Formula  Functional  Remark  Migration barrier of the pair of substitutional S and a vacancy on Au sites (along [1-30]) [eV]
S diffusion along the Σ5(310)[001] STGB in fcc Au  r²SCAN  this method missed its lab check; may depend on the cell's width  0.64